DFT (r2SCAN) gives AlSc₂YN₄ (Pmm2) a calculated smallest direct gap of 0.749 eV.